## the gas-phase reaction Cu(C5Me5) → Cu + C5Me5
PBE0-D3(BJ) results
shortest Cu-C distance to the leaving ligand in the reactant: 2.146 Å
longest Cu-C distance to the leaving ligand in the reactant: 2.150 Å
total Wiberg-Mayer bond order to the leaving ligand: 0.63
Bader charge on the leaving ligand in the reactant: -0.51 e
electronic dissociation energy to unrelaxed fragments: 198 kJ/mol

## gas-phase reaction Cu(iPrCp) → Cu + iPrCp
PBE0-D3(BJ) results
shortest Cu-C distance to the leaving ligand in the reactant: 2.148 Å
longest Cu-C distance to the leaving ligand in the reactant: 2.166 Å
total Wiberg-Mayer bond order to the leaving ligand: 0.66
Bader charge on the leaving ligand in the reactant: -0.54 e
electronic dissociation energy to unrelaxed fragments: 226 kJ/mol

## gas-phase reaction Cu(EtCp) → Cu + EtCp
PBE0-D3(BJ) results
shortest Cu-C distance to the leaving ligand in the reactant: 2.148 Å
longest Cu-C distance to the leaving ligand in the reactant: 2.164 Å
total Wiberg-Mayer bond order to the leaving ligand: 0.66
Bader charge on the leaving ligand in the reactant: -0.54 e
electronic dissociation energy to unrelaxed fragments: 225 kJ/mol